How well do first-principles methods describe Mo3Ru (Pm-3n)?

Band gap
- calculated, DFT-HSE06: 0.00 eV
- calculated, DFT-PBEsol: 0.00 eV
- calculated, DFT (LDA): 0.00 eV
- calculated, OFR2: 0.00 eV
- calculated, DFT-r2SCAN: 0.00 eV
- calculated, WC: 0.00 eV
- calculated, HSEsol+SOC: 0.00 eV
- calculated, LAK: 0.00 eV
- expt.: 0 eV (A15, a metal, no gap)